Relaxed structures from a DFT study of Ru(CO)5 adsorbed on Ru(0001) precovered with 10.1 O per nm²

They can include metastable forms and reference structures, such as a clean host or a free molecule. Learned potentials proposed many of the starting structures, and made any amorphous part.

A slab (C5O21Ru101), relaxed in rev-vdW-DF2 with the first 50 atoms held:
127
Lattice="13.5531 0 0 -6.7765 11.7373 0 0 0 25" pbc="T T F"
Ru 0 1.565 6
Ru 2.711 1.565 6
Ru 5.421 1.565 6
Ru 8.132 1.565 6
Ru 10.842 1.565 6
Ru -1.355 3.912 6
Ru 1.355 3.912 6
Ru 4.066 3.912 6
Ru 6.777 3.912 6
Ru 9.487 3.912 6
Ru -2.711 6.26 6
Ru 0 6.26 6
Ru 2.711 6.26 6
Ru 5.421 6.26 6
Ru 8.132 6.26 6
Ru -4.066 8.607 6
Ru -1.355 8.607 6
Ru 1.355 8.607 6
Ru 4.066 8.607 6
Ru 6.776 8.607 6
Ru -5.421 10.955 6
Ru -2.711 10.955 6
Ru 0 10.955 6
Ru 2.711 10.955 6
Ru 5.421 10.955 6
Ru 1.355 0.782 8.138
Ru 4.066 0.782 8.138
Ru 6.777 0.782 8.138
Ru 9.487 0.782 8.138
Ru 12.198 0.782 8.138
Ru 0 3.13 8.138
Ru 2.711 3.13 8.138
Ru 5.421 3.13 8.138
Ru 8.132 3.13 8.138
Ru 10.843 3.13 8.138
Ru -1.355 5.477 8.138
Ru 1.355 5.477 8.138
Ru 4.066 5.477 8.138
Ru 6.777 5.477 8.138
Ru 9.487 5.477 8.138
Ru -2.711 7.825 8.138
Ru 0 7.825 8.138
Ru 2.711 7.825 8.138
Ru 5.421 7.825 8.138
Ru 8.132 7.825 8.138
Ru -4.066 10.172 8.138
Ru -1.355 10.172 8.138
Ru 1.355 10.172 8.138
Ru 4.066 10.172 8.138
Ru 6.777 10.172 8.138
Ru 10.857 1.559 10.221
Ru 6.782 3.896 10.237
Ru 4.06 8.611 10.233
Ru 6.786 8.604 10.245
Ru -2.691 10.948 10.241
Ru 0.011 1.557 10.262
Ru 2.708 1.567 10.279
Ru 5.423 1.569 10.292
Ru 8.149 1.552 10.302
Ru -1.35 3.915 10.331
Ru 1.364 3.917 10.277
Ru 4.07 3.906 10.257
Ru 9.491 3.913 10.267
Ru -2.718 6.245 10.261
Ru 0.009 6.254 10.261
Ru 2.709 6.264 10.254
Ru 5.419 6.26 10.335
Ru 8.144 6.261 10.26
Ru -4.071 8.602 10.33
Ru -1.343 8.623 10.251
Ru 1.36 8.6 10.29
Ru -0.006 10.946 10.279
Ru -5.422 10.96 10.258
Ru 2.703 10.974 10.267
Ru 5.429 10.958 10.3
Ru 4.06 10.178 12.35
Ru 9.451 0.724 12.432
Ru 12.183 0.738 12.417
Ru 4.08 0.767 12.404
Ru -0.036 3.136 12.435
Ru 5.446 3.141 12.403
Ru 8.104 3.111 12.416
Ru 10.848 3.119 12.409
Ru 4.091 5.493 12.429
Ru 6.751 5.493 12.441
Ru -2.744 7.826 12.438
Ru -0.002 7.835 12.414
Ru 2.735 7.835 12.397
Ru 5.416 7.824 12.414
Ru 8.141 7.819 12.422
Ru -4.083 10.139 12.435
Ru -1.355 10.177 12.4
Ru 6.777 10.189 12.419
Ru 1.332 0.764 12.513
Ru 2.734 3.121 12.493
Ru -1.356 5.449 12.462
Ru 1.343 5.495 12.484
Ru 9.509 5.488 12.483
Ru 6.792 0.774 12.556
Ru 1.355 10.17 12.551
O 10.829 1.525 13.635
O 9.5 3.85 13.648
O -1.358 8.642 13.646
O 6.766 8.605 13.643
O 2.774 1.54 13.681
O -0.086 1.569 13.687
O 1.306 3.903 13.675
O 4.139 3.929 13.673
O 6.771 3.894 13.679
O -2.693 6.267 13.701
O -0.014 6.283 13.681
O 2.757 6.313 13.668
O 8.099 6.291 13.677
O 4.072 8.695 13.651
O -5.446 10.886 13.707
O -2.687 10.935 13.65
C 6.104 1.13 14.314
C 1.34 9.352 14.285
Ru 8.349 0.096 14.781
O 1.337 8.67 15.233
O 5.502 1.465 15.255
C 3.218 11.24 15.515
C 8.614 1.762 15.659
O 4.213 10.925 15.992
O 8.782 2.726 16.254
C 0.539 11.19 16.288
O -0.046 10.822 17.201

A slab (C5O21Ru101), relaxed in rev-vdW-DF2 with the first 50 atoms held:
127
Lattice="13.5531 0 0 -6.7765 11.7373 0 0 0 25" pbc="T T F"
Ru 0 1.565 6
Ru 2.711 1.565 6
Ru 5.421 1.565 6
Ru 8.132 1.565 6
Ru 10.842 1.565 6
Ru -1.355 3.912 6
Ru 1.355 3.912 6
Ru 4.066 3.912 6
Ru 6.777 3.912 6
Ru 9.487 3.912 6
Ru -2.711 6.26 6
Ru 0 6.26 6
Ru 2.711 6.26 6
Ru 5.421 6.26 6
Ru 8.132 6.26 6
Ru -4.066 8.607 6
Ru -1.355 8.607 6
Ru 1.355 8.607 6
Ru 4.066 8.607 6
Ru 6.776 8.607 6
Ru -5.421 10.955 6
Ru -2.711 10.955 6
Ru 0 10.955 6
Ru 2.711 10.955 6
Ru 5.421 10.955 6
Ru 1.355 0.782 8.138
Ru 4.066 0.782 8.138
Ru 6.777 0.782 8.138
Ru 9.487 0.782 8.138
Ru 12.198 0.782 8.138
Ru 0 3.13 8.138
Ru 2.711 3.13 8.138
Ru 5.421 3.13 8.138
Ru 8.132 3.13 8.138
Ru 10.843 3.13 8.138
Ru -1.355 5.477 8.138
Ru 1.355 5.477 8.138
Ru 4.066 5.477 8.138
Ru 6.777 5.477 8.138
Ru 9.487 5.477 8.138
Ru -2.711 7.825 8.138
Ru 0 7.825 8.138
Ru 2.711 7.825 8.138
Ru 5.421 7.825 8.138
Ru 8.132 7.825 8.138
Ru -4.066 10.172 8.138
Ru -1.355 10.172 8.138
Ru 1.355 10.172 8.138
Ru 4.066 10.172 8.138
Ru 6.777 10.172 8.138
Ru 0.004 1.568 10.246
Ru 10.857 1.565 10.214
Ru 1.34 3.937 10.239
Ru 6.792 3.898 10.236
Ru 9.489 3.902 10.249
Ru 2.709 1.555 10.288
Ru 5.427 1.563 10.261
Ru 8.139 1.558 10.316
Ru -1.35 3.908 10.33
Ru 4.077 3.914 10.282
Ru -2.707 6.259 10.259
Ru 0.016 6.255 10.255
Ru 2.702 6.251 10.257
Ru 5.434 6.261 10.261
Ru 8.131 6.256 10.333
Ru -4.067 8.61 10.286
Ru -1.35 8.622 10.266
Ru 1.353 8.597 10.288
Ru 4.068 8.612 10.253
Ru 6.777 8.593 10.258
Ru -5.405 10.949 10.264
Ru -2.698 10.937 10.269
Ru -0.004 10.957 10.297
Ru 2.705 10.975 10.26
Ru 5.427 10.96 10.302
Ru 4.057 10.177 12.346
Ru 9.477 0.733 12.427
Ru 1.333 0.77 12.404
Ru 12.184 0.759 12.4
Ru 4.073 0.881 12.425
Ru 0.007 3.132 12.415
Ru 2.794 3.084 12.414
Ru 5.349 3.074 12.427
Ru 8.091 3.129 12.398
Ru 10.839 3.122 12.41
Ru -1.354 5.438 12.443
Ru 4.073 5.486 12.42
Ru 6.77 5.467 12.426
Ru 9.489 5.476 12.415
Ru -0.004 7.838 12.402
Ru 2.712 7.842 12.402
Ru -1.331 10.196 12.417
Ru 6.759 10.197 12.439
Ru 1.369 5.473 12.475
Ru -2.732 7.804 12.491
Ru 5.454 7.837 12.482
Ru 8.132 7.791 12.462
Ru -4.069 10.204 12.509
Ru 6.854 0.75 12.616
Ru 1.362 10.159 12.556
O 10.85 1.543 13.644
O -0.02 1.572 13.648
O 1.406 3.848 13.64
O 9.458 3.897 13.642
O 6.726 3.867 13.65
O -2.725 6.186 13.691
O 5.446 6.217 13.682
O -0.012 6.261 13.658
O 2.737 6.28 13.66
O -4.09 8.572 13.701
O 6.793 8.633 13.685
O -1.309 8.652 13.665
O 4.043 8.714 13.655
O -5.46 11.017 13.698
O -2.644 11.062 13.657
O 4.021 2.386 13.803
C 1.335 9.365 14.307
C 6.322 0.988 14.451
Ru 8.498 0.02 14.807
O 1.302 8.641 15.223
O 5.72 1.283 15.404
C 3.404 11.15 15.466
C 8.83 1.693 15.659
O 4.405 10.848 15.938
O 9.036 2.656 16.243
C 0.805 11.132 16.396
O 0.294 10.788 17.36

A slab (C5O21Ru101), relaxed in rev-vdW-DF2 with the first 50 atoms held:
127
Lattice="13.5531 0 0 -6.7765 11.7373 0 0 0 25" pbc="T T F"
Ru 0 1.565 6
Ru 2.711 1.565 6
Ru 5.421 1.565 6
Ru 8.132 1.565 6
Ru 10.842 1.565 6
Ru -1.355 3.912 6
Ru 1.355 3.912 6
Ru 4.066 3.912 6
Ru 6.777 3.912 6
Ru 9.487 3.912 6
Ru -2.711 6.26 6
Ru 0 6.26 6
Ru 2.711 6.26 6
Ru 5.421 6.26 6
Ru 8.132 6.26 6
Ru -4.066 8.607 6
Ru -1.355 8.607 6
Ru 1.355 8.607 6
Ru 4.066 8.607 6
Ru 6.776 8.607 6
Ru -5.421 10.955 6
Ru -2.711 10.955 6
Ru 0 10.955 6
Ru 2.711 10.955 6
Ru 5.421 10.955 6
Ru 1.355 0.782 8.138
Ru 4.066 0.782 8.138
Ru 6.777 0.782 8.138
Ru 9.487 0.782 8.138
Ru 12.198 0.782 8.138
Ru 0 3.13 8.138
Ru 2.711 3.13 8.138
Ru 5.421 3.13 8.138
Ru 8.132 3.13 8.138
Ru 10.843 3.13 8.138
Ru -1.355 5.477 8.138
Ru 1.355 5.477 8.138
Ru 4.066 5.477 8.138
Ru 6.777 5.477 8.138
Ru 9.487 5.477 8.138
Ru -2.711 7.825 8.138
Ru 0 7.825 8.138
Ru 2.711 7.825 8.138
Ru 5.421 7.825 8.138
Ru 8.132 7.825 8.138
Ru -4.066 10.172 8.138
Ru -1.355 10.172 8.138
Ru 1.355 10.172 8.138
Ru 4.066 10.172 8.138
Ru 6.777 10.172 8.138
Ru 10.856 1.564 10.24
Ru 4.073 3.913 10.243
Ru 6.778 3.895 10.236
Ru 2.715 6.264 10.241
Ru -1.343 8.626 10.242
Ru 4.059 8.613 10.233
Ru 6.783 8.6 10.245
Ru -2.69 10.948 10.239
Ru 0.017 1.554 10.257
Ru 2.707 1.561 10.259
Ru 5.422 1.567 10.294
Ru 8.148 1.555 10.301
Ru -1.355 3.919 10.283
Ru 1.358 3.911 10.328
Ru 9.496 3.907 10.287
Ru -2.711 6.241 10.277
Ru -0.002 6.256 10.259
Ru 5.417 6.258 10.332
Ru 8.14 6.259 10.26
Ru -4.071 8.601 10.327
Ru 1.36 8.598 10.294
Ru -0.01 10.947 10.278
Ru -5.427 10.96 10.256
Ru 2.706 10.971 10.271
Ru 5.427 10.955 10.302
Ru 9.45 0.718 12.432
Ru 12.19 0.716 12.43
Ru 4.079 0.767 12.402
Ru 2.708 3.131 12.417
Ru 5.447 3.14 12.388
Ru 8.099 3.113 12.428
Ru 1.367 5.479 12.426
Ru 4.067 5.48 12.411
Ru 6.741 5.495 12.441
Ru -2.742 7.83 12.434
Ru 0.002 7.838 12.407
Ru 2.737 7.829 12.397
Ru 5.417 7.822 12.418
Ru 8.14 7.82 12.42
Ru -4.073 10.143 12.425
Ru -1.355 10.176 12.406
Ru 4.06 10.176 12.359
Ru 6.78 10.186 12.413
Ru 1.339 0.79 12.489
Ru 0.028 3.135 12.455
Ru 10.831 3.108 12.488
Ru -1.329 5.467 12.511
Ru 9.48 5.5 12.501
Ru 1.354 10.167 12.542
Ru 6.786 0.773 12.554
O 4.079 3.91 13.642
O -1.357 8.636 13.65
O 6.772 8.612 13.644
O 10.821 1.458 13.656
O -0.033 1.556 13.684
O 2.749 1.6 13.663
O -1.302 3.887 13.704
O 6.749 3.9 13.68
O 9.438 3.861 13.675
O -2.723 6.314 13.706
O 0.073 6.283 13.68
O 2.737 6.269 13.662
O 8.077 6.303 13.69
O 4.072 8.687 13.655
O -5.436 10.905 13.681
O -2.692 10.938 13.657
C 6.079 1.146 14.302
C 1.333 9.323 14.266
Ru 8.328 0.092 14.777
O 5.485 1.485 15.246
O 1.338 8.659 15.225
C 3.18 11.217 15.534
C 8.592 1.746 15.672
O 4.165 10.89 16.023
O 8.761 2.705 16.275
C 0.492 11.177 16.26
O -0.11 10.805 17.159

A slab (C5O21Ru101), relaxed in rev-vdW-DF2 with the first 50 atoms held:
127
Lattice="13.5531 0 0 -6.7765 11.7373 0 0 0 25" pbc="T T F"
Ru 0 1.565 6
Ru 2.711 1.565 6
Ru 5.421 1.565 6
Ru 8.132 1.565 6
Ru 10.842 1.565 6
Ru -1.355 3.912 6
Ru 1.355 3.912 6
Ru 4.066 3.912 6
Ru 6.777 3.912 6
Ru 9.487 3.912 6
Ru -2.711 6.26 6
Ru 0 6.26 6
Ru 2.711 6.26 6
Ru 5.421 6.26 6
Ru 8.132 6.26 6
Ru -4.066 8.607 6
Ru -1.355 8.607 6
Ru 1.355 8.607 6
Ru 4.066 8.607 6
Ru 6.776 8.607 6
Ru -5.421 10.955 6
Ru -2.711 10.955 6
Ru 0 10.955 6
Ru 2.711 10.955 6
Ru 5.421 10.955 6
Ru 1.355 0.782 8.138
Ru 4.066 0.782 8.138
Ru 6.777 0.782 8.138
Ru 9.487 0.782 8.138
Ru 12.198 0.782 8.138
Ru 0 3.13 8.138
Ru 2.711 3.13 8.138
Ru 5.421 3.13 8.138
Ru 8.132 3.13 8.138
Ru 10.843 3.13 8.138
Ru -1.355 5.477 8.138
Ru 1.355 5.477 8.138
Ru 4.066 5.477 8.138
Ru 6.777 5.477 8.138
Ru 9.487 5.477 8.138
Ru -2.711 7.825 8.138
Ru 0 7.825 8.138
Ru 2.711 7.825 8.138
Ru 5.421 7.825 8.138
Ru 8.132 7.825 8.138
Ru -4.066 10.172 8.138
Ru -1.355 10.172 8.138
Ru 1.355 10.172 8.138
Ru 4.066 10.172 8.138
Ru 6.777 10.172 8.138
Ru 5.426 1.551 10.244
Ru 9.489 3.928 10.232
Ru -1.339 8.607 10.247
Ru -5.427 10.95 10.249
Ru 0.014 1.559 10.302
Ru 2.719 1.574 10.256
Ru 8.133 1.574 10.261
Ru 10.839 1.566 10.295
Ru -1.356 3.904 10.266
Ru 1.375 3.925 10.254
Ru 4.058 3.911 10.311
Ru 6.79 3.906 10.308
Ru 5.425 6.247 10.258
Ru -2.715 6.274 10.308
Ru 0.011 6.256 10.263
Ru 2.705 6.253 10.271
Ru 8.129 6.263 10.25
Ru -4.062 8.608 10.252
Ru 1.355 8.588 10.311
Ru 4.069 8.616 10.273
Ru 6.783 8.613 10.345
Ru 2.73 10.943 10.258
Ru 5.412 10.93 10.255
Ru -2.711 10.958 10.31
Ru -0.001 10.967 10.283
Ru 1.384 0.76 12.41
Ru 4.104 0.757 12.44
Ru 6.729 0.765 12.434
Ru 9.46 0.765 12.399
Ru 12.193 0.884 12.449
Ru -0.075 3.077 12.443
Ru 2.691 3.141 12.419
Ru 10.943 3.124 12.445
Ru 5.423 3.177 12.391
Ru 8.176 3.16 12.401
Ru 6.743 5.429 12.418
Ru 9.549 5.447 12.386
Ru -1.398 5.506 12.376
Ru -2.708 7.846 12.431
Ru 2.691 7.818 12.449
Ru 8.137 7.843 12.424
Ru 0.02 7.872 12.439
Ru -4.073 10.177 12.421
Ru -1.327 10.228 12.383
Ru 1.33 10.159 12.362
Ru 6.773 10.182 12.443
Ru 4.098 5.419 12.473
Ru 1.345 5.472 12.481
Ru 5.458 7.823 12.461
Ru 4.068 10.179 12.48
O 2.736 1.564 13.648
O 8.119 1.592 13.64
O 8.164 6.209 13.615
O -0.109 6.27 13.649
O 5.423 1.651 13.671
O 1.296 3.849 13.659
O 2.727 6.242 13.686
O 5.463 6.217 13.709
O -4.051 8.608 13.681
O 4.075 8.593 13.672
O -1.322 8.725 13.656
O 2.607 10.933 13.654
O -5.418 10.954 13.687
O 5.442 11.041 13.664
O 12.171 2.366 13.846
O 9.593 3.923 13.764
C 10.09 1.948 15.875
C 7.772 3.591 15.938
C -1.846 4.259 15.865
O 10.31 0.836 15.991
O 6.648 3.43 16.046
Ru 9.736 3.909 16.004
O -0.738 4.47 16.034
C 9.417 5.881 16.023
O 9.292 6.99 16.25
C 9.813 3.86 17.907
O 9.855 3.823 19.052

A slab (C5O21Ru101), relaxed in rev-vdW-DF2 with the first 50 atoms held:
127
Lattice="13.5531 0 0 -6.7765 11.7373 0 0 0 25" pbc="T T F"
Ru 0 1.565 6
Ru 2.711 1.565 6
Ru 5.421 1.565 6
Ru 8.132 1.565 6
Ru 10.842 1.565 6
Ru -1.355 3.912 6
Ru 1.355 3.912 6
Ru 4.066 3.912 6
Ru 6.777 3.912 6
Ru 9.487 3.912 6
Ru -2.711 6.26 6
Ru 0 6.26 6
Ru 2.711 6.26 6
Ru 5.421 6.26 6
Ru 8.132 6.26 6
Ru -4.066 8.607 6
Ru -1.355 8.607 6
Ru 1.355 8.607 6
Ru 4.066 8.607 6
Ru 6.776 8.607 6
Ru -5.421 10.955 6
Ru -2.711 10.955 6
Ru 0 10.955 6
Ru 2.711 10.955 6
Ru 5.421 10.955 6
Ru 1.355 0.782 8.138
Ru 4.066 0.782 8.138
Ru 6.777 0.782 8.138
Ru 9.487 0.782 8.138
Ru 12.198 0.782 8.138
Ru 0 3.13 8.138
Ru 2.711 3.13 8.138
Ru 5.421 3.13 8.138
Ru 8.132 3.13 8.138
Ru 10.843 3.13 8.138
Ru -1.355 5.477 8.138
Ru 1.355 5.477 8.138
Ru 4.066 5.477 8.138
Ru 6.777 5.477 8.138
Ru 9.487 5.477 8.138
Ru -2.711 7.825 8.138
Ru 0 7.825 8.138
Ru 2.711 7.825 8.138
Ru 5.421 7.825 8.138
Ru 8.132 7.825 8.138
Ru -4.066 10.172 8.138
Ru -1.355 10.172 8.138
Ru 1.355 10.172 8.138
Ru 4.066 10.172 8.138
Ru 6.777 10.172 8.138
Ru 5.407 1.552 10.244
Ru 8.146 1.565 10.221
Ru -0.002 1.563 10.267
Ru 2.721 1.567 10.257
Ru 10.845 1.554 10.28
Ru -1.343 3.908 10.294
Ru 1.356 3.917 10.253
Ru 4.064 3.916 10.28
Ru 6.793 3.919 10.251
Ru 9.49 3.91 10.265
Ru 5.433 6.244 10.258
Ru 8.128 6.247 10.26
Ru -2.707 6.256 10.256
Ru 0.011 6.255 10.271
Ru 2.713 6.257 10.276
Ru -4.058 8.61 10.297
Ru -1.346 8.595 10.284
Ru 1.357 8.598 10.254
Ru 4.062 8.592 10.277
Ru 6.78 8.602 10.296
Ru 0.003 10.947 10.261
Ru -5.415 10.951 10.302
Ru -2.713 10.955 10.273
Ru 2.713 10.969 10.29
Ru 5.43 10.963 10.256
Ru 6.806 0.807 12.313
Ru 9.494 0.731 12.443
Ru 4.101 0.819 12.418
Ru 12.152 0.821 12.413
Ru -0.044 3.136 12.425
Ru 2.75 3.128 12.41
Ru 5.435 3.123 12.426
Ru 8.149 3.104 12.387
Ru 10.843 3.151 12.352
Ru -1.355 5.43 12.41
Ru 4.096 5.437 12.409
Ru 6.791 5.403 12.415
Ru 9.488 5.428 12.377
Ru 1.363 10.193 12.431
Ru 4.051 10.196 12.397
Ru 1.352 0.797 12.523
Ru 1.36 5.447 12.471
Ru -2.696 7.819 12.511
Ru 0.012 7.835 12.509
Ru 2.712 7.85 12.497
Ru 5.433 7.807 12.505
Ru 8.141 7.798 12.515
Ru -4.053 10.181 12.537
Ru -1.324 10.222 12.525
Ru 6.786 10.169 12.509
O 5.351 11.017 13.641
O -0.132 1.637 13.689
O 2.81 1.634 13.685
O 1.363 3.868 13.651
O -2.713 6.119 13.656
O 5.444 6.129 13.68
O 8.148 6.096 13.671
O -0.027 6.186 13.678
O 2.76 6.198 13.664
O -4.052 8.583 13.725
O -1.338 8.619 13.723
O 6.779 8.584 13.717
O 1.388 8.682 13.721
O 4.055 8.678 13.677
O -5.427 10.974 13.731
O -2.67 11.051 13.712
C 0.071 11.128 13.789
C 9.228 2.922 14.224
C 5.259 3.213 14.33
C 9.589 0.411 14.522
O 10.323 3.356 14.536
Ru 7.924 1.567 14.612
O 0.133 11.362 15.003
O 3.401 11.586 15.365
O 5.057 3.322 15.459
C 7.866 2.097 16.482
O 7.85 2.459 17.569
